DFT results

According to r2SCAN ΔSCF, Se on Si's site next to interstitial O in diamond cubic Si in Fd-3m (charge 0, atom: Se with 4 Si at 2.43 to 2.62 Å and 1 O at 2.91 Å, part of the defect) (remark: such values missed their lab check, which had only other elements; one k-point can split like atoms by about 0.3 eV) has an initial-state Se 3d binding-energy shift with respect to the Se_Si defect with charge 0 of -0.11 eV.